Q: What does rev-vdW-DF2 give for CH3C(CH2)CC(CH2)CH3 adsorbed on the Ru (10-11) facet?
A: The shortest C-Ru distance (adsorbate C, surface Ru) is 2.05 Å, the shortest H-Ru distance (adsorbate H, surface Ru) is 1.90 Å, the maximum C-H bond length within the adsorbate is 1.17 Å and the longest C-C bond length in the adsorbate is 1.51 Å.